First-principles data

Compound, Symmetry, Case, Method, Result
Y2O4(11-1), "C2/m, #12", -, DFT (r2SCAN), E_vac − E_CBM (semilocal DFT) 1.49 eV; VBM depth below vacuum (semi-local functional) 5.85 eV
AgInW2O8, P2/c, N on O's site, the study of a defect in DD-RSH-CAM (on r2SCAN's structures), donor level below the CBM (DD-RSH-CAM) 3.07 eV; defect acceptor level above the VBM (DD-RSH-CAM) 1.64 eV
SnY3Se2, "C2/c, #15", -, DFT (r2SCAN), bulk modulus B0 70 GPa
V2Mg3O8, "R-3m, #166", -, "the study of doping limits (r2SCAN, against HSE06's band edges)", n-type Fermi-level pinning position below the conduction band edge 0.51 eV; p-type pinning energy relative to the VBM 2.44 eV
In2Ba3O5ClF(101), "I4mm, #107", -, DFT (r2SCAN), surface energy per unit area 0.81 J/m2
Ga2Ta, "P6222, #180", -, DFT (r2SCAN), theoretical band gap 0.00 eV
Ti5Ga2N3, "R-3m, #166", niobium dissolved at low concentration, DFT (r2SCAN), enthalpy of solution of Nb -0.25 eV; heat of solution of niobium at its solubility limit 0.47 eV; ΔV_rel(Nb) 0.9 Å^3
NbGaO3, "C2/m, #12", -, hybrid DFT (HSE06), V/N 17.5 Å³/atom